Computed values

Task: estimate the HSE06 result for the (100) TaMo surface (P4/nmm, no. 129) (9.6 Å film) (remark: doubtful: it includes the strain energy of another functional's geometry).
Answer: surface energy 3.6 J m-2

Q: What does r2SCAN give for a tungsten-on-tantalum substitution (WTa) in Ta₄FeP (P4/mcc, no. 124) (1 in 16)?
A: The density of states within about 0.4 eV of the Fermi energy is 0.722 states/eV per atom.

Q: What does HSE06 give for a zinc-on-silicon substitution (ZnSi) (site 4 of 4) in 8H-carborundum (3.12% Zn)?
A: The calculated ε(lowest unoccupied) − ε(highest occupied) is 0.000 eV.

Q: What does HSE06 give for a nickel-on-manganese substitution (NiMn) in H₂MnPCO₆ (C2/m, no. 12) (1 in 4)?
A: The calculated largest eigenvalue gap in the neighborhood of the Fermi level is 4.283 eV, the calculated ε(lowest unoccupied) − ε(highest occupied) is 4.283 eV, the M_tot per cell is 17 Bohr magnetons and the maximum site-projected spin moment is 4.532 Bohr magnetons.

Task: estimate the HISS result for the (100) surface of TiMn2Ga5 (I4/mmm) (3.8 Å film).
Answer: calculated electronic band gap 0.0 eV

Q: What does r2SCAN give for the (101) surface of Sc4NbCo5 (P4/mmm) (12.1 Å film)?
A: The density of states within about 0.2 eV of the Fermi energy is 0.509 states/eV per atom, the degree of spin polarisation around EF is 33.73 % and the maximum site-projected spin moment is 1.967 Bohr magnetons.

Task: estimate the vdW-DF2 result for the (110) Ag₂PdSnF₈ surface (P1̄, no. 2) (7.5 Å film) (remark: doubtful: it includes the strain energy of another functional's geometry).
Answer: surface energy 0.1 J m-2

Q: What does r²SCAN+rVV10 give for tetragonal strontium hafnium oxide (I4/mcm, no. 140)?
A: The calculated largest eigenvalue gap in the neighborhood of the Fermi level is 4.683 eV and the calculated ε(lowest unoccupied) − ε(highest occupied) is 4.683 eV.
In the lab, SrHfO3 (cubic perovskite, Pm-3m) shows a band gap of 6.1 eV.